[DFT-PBEsol] NiAs-type nickel(II) telluride [P63/mmc, hexagonal]: density of states within about 0.2 eV of the Fermi energy = 0.609 states/eV per atom, G_Hill = 40.07 GPa, polycrystalline Young's modulus (Hill) = 108.1 GPa, elastic stiffness constant C11 = 182.8 GPa, elastic stiffness constant C12 = 99.89 GPa, elastic stiffness constant C13 = 82.34 GPa